Computed values

BEEF-vdW predicts that CdTl4P4Se (R3m) has a volume per atom of 29.6 Å^3/atom. PET-OMat-S+D3(BJ) (machine-learned potential) predicts that C₅H₅NS₃ (P-1, #2) has a volume per atom of 12.6 Å^3/atom. PET-MAD-S 1.6 (machine-learned potential) predicts that Mg₄Hf₄Cu₃AgAu₄ (P-43m, #215) has a volume per atom of 17.5 Å^3/atom. SevenNet-l3i5 (machine-learned potential) predicts that InGa₆Sb₃As₄ (R3m, #160) has a volume per atom of 27.0 Å^3/atom. DFT (r2SCAN) predicts that CdZn₄SSe₄ (I-4m2, #119) has a volume per atom of 23.2 Å^3/atom. DFT-PBEsol predicts that Au₆In₂Sb (C2/m, #12) has a volume per atom of 19.1 Å^3/atom. PET-OMAD-S+D3(BJ) (machine-learned potential) predicts that Ga₂SeS (P-6m2, #187) has a volume per atom of 21.6 Å^3/atom. rev-vdW-DF2 predicts that TaSn₄S₈Se₂ (P3m1, #156) has a volume per atom of 22.8 Å^3/atom. EAM (force field) gives Fe2Ni3Cu (P4/mmm) (+1.5% biaxial strain in the (110) plane) a volume per atom of 11.4 Å^3/atom. DFT-PBEsol gives Be₂CuScTe₄ (Ama2, #40) a volume per atom of 25.7 Å^3/atom. PET-MAD-S 1.6 (machine-learned potential) predicts that ScIr₂Ga (Fm-3m, #225) has a volume per atom of 15.1 Å^3/atom. DFT-PBEsol predicts that LaNiCu₂ (R3m, #160) has a volume per atom of 17.4 Å^3/atom.